{"formula": "Cs2IrCl4I2", "sg": "I4/mmm", "xc": "MACE-MPA-0 (machine-learned potential)", "remark": "doubtful: it relaxed to a cell whose proportions differ from the given one's by over 8%", "elastic constant C44 [GPa]": 4.91, "highest zone-centre vibration of the computed cell [cm⁻¹]": 287.2, "Poisson's ratio (Hill average)": 0.281, "longitudinal speed of sound in a polycrystal [km/s]": 1.920, "transverse speed of sound in a polycrystal [km/s]": 1.060, "elastic Debye temperature [K]": 105.2}
{"formula": "wulfenite (lead molybdate)", "sg": "I41/a", "expt.": "C44 26.7 GPa (wulfenite, 298 K), Poisson's ratio 0.35, longitudinal speed of sound 3630 m/s, transverse speed of sound 1.899 km/s (298 K, Hill average from single-crystal elastic constants, ultrasonic pulse), Debye temperature 190 K (scheelite, from elastic constants)", "xc": "r²SCAN", "elastic constant C44 [GPa]": 27.57, "Poisson's ratio (Hill average)": 0.341, "longitudinal speed of sound in a polycrystal [km/s]": 4.061, "transverse speed of sound in a polycrystal [km/s]": 1.994, "elastic Debye temperature [K]": 270.5}
{"formula": "Ba12AlZn2", "sg": "I4/m", "xc": "PET-OMAD-S (machine-learned potential)", "elastic constant C44 [GPa]": 9.46, "highest zone-centre vibration of the computed cell [cm⁻¹]": 173.5, "energy of mixing from Ba4Al and Ba4Zn in the I4/m structure [meV/atom]": 0.207, "Poisson's ratio (Hill average)": 0.216, "longitudinal speed of sound in a polycrystal [km/s]": 2.099, "transverse speed of sound in a polycrystal [km/s]": 1.264}
{"formula": "Ta2NbWC3", "sg": "R3m", "xc": "PET-MAD-S 1.6 (machine-learned potential)", "elastic constant C44 [GPa]": 81.84, "Poisson's ratio (Hill average)": 0.317, "longitudinal speed of sound in a polycrystal [km/s]": 5.549, "transverse speed of sound in a polycrystal [km/s]": 2.874, "elastic Debye temperature [K]": 418.1}